First-principles data

At the TM level, cubic MgLaRh4 (F-43m, no. 216) shows a formation energy of -0.38 eV per atom.
At the vdW-DF3-opt1 level, tetragonal CsMg4PAs2 (P4/mmm, no. 123) (+2% biaxial strain in the (100) plane) shows a volume of 26.4 Å³ per atom.
According to HSE06+D3(BJ), triclinic ordered NI0.75Br0.25Cl (P-1, no. 2) has a bulk modulus of 6 GPa.
At the r2SCAN level, rhombohedral germanium carbide (R3m, no. 160) (on the lattice of SiC) (remark: without LO-TO splitting) shows a highest zone-center phonon frequency of 926 cm⁻¹.
At the HSE06+D3(BJ) level, 1T-PtS2 (P-3m1) shows a calculated band gap of 1.14 eV. Experimentally, PtS2 (P-3m1) has a band gap of 0.95 eV (layer-type structure).
According to PET-OMat-S (machine-learned potential), Ca4Pd4ZnHg (C2/m) has a volume of 22.6 Å³ per atom.
At the PBEsol level, Nb2Cu (P4/nmm) (on the lattice of Nb2Au) shows a resistivity from phonons at 300 K (in the basal plane) of 32.99 μΩ cm, a resistivity from phonons at 300 K (along c) of 42.76 μΩ cm, an electron-phonon coupling constant λ of 0.786 and an electrons' mean free path at 300 K of 3.979 nm.
According to r2SCAN, Ca2PtBi3 (R32) (remark: doubtful: this method may have relaxed the cell to another structure than the given one) has a volume of 31.4 Å³ per atom.